## Li3Ni3AgO8 (R-3m)
DFT (PBEsol) results
average DOS within approximately ±0.4 eV of the Fermi level: 0.508 states/eV per atom
degree of spin polarisation around EF: 47.06 %
largest local spin magnetic moment μ_spin: 0.576 μB